DFT results

| crystal | case | functional | remark | gallium-71 quadrupolar coupling C_Q [MHz] |
|---|---|---|---|---|
| InGaZnO4 (amorphous, quench rate = 270 K/ps) | Ga atom (bonded to 5 O at 1.86 to 2.18 Å), defect-free, melt-quenched sample 7 | r2SCAN with semicore states | such values missed their lab check; a learned potential made the glass | -17.9 |